formula	space group	system	theory	remark	result
monoclinic Sc4SbTe4	C2/m	-	TPSS	doubtful: it includes the strain energy of another functional's geometry	ΔE_f -1.24 eV per atom
hexagonal ZnMg3O4	P-6m2	at 6 GPa	WC	-	computed E_gap 2.49 eV
orthorhombic AlZn2Cd3	Cmmm	-	r²SCAN	-	mean density of states in a window of roughly ±0.2 eV centred on E_F 0.273 states/eV per atom
rhombohedral AgYSSe	R-3m	-	HSE	-	computed minimum direct energy gap 2.533 eV; m_h* (harmonic average over directions) 1.009 m_e